Task: estimate the HSE06 result for MgCN₂ (magnesium cyanamide) in Pnma, No. 62.
Answer: calculated smallest valence-to-conduction band gap at the same k-point 5.737 eV